First-principles data

compound	space group	system	method	density of states N(E) averaged over approximately EF ± 0.4 eV [states/eV per atom]	spin polarization around the Fermi energy [%]	total magnetic moment per cell [Bohr magnetons]	largest local magnetic moment (spin contribution) [Bohr magnetons]
NaZr2TiF11	C2/m	S substituting for F (site 1 of 5), 1 in 22	PBEsol	0.228	97.19	3	1.080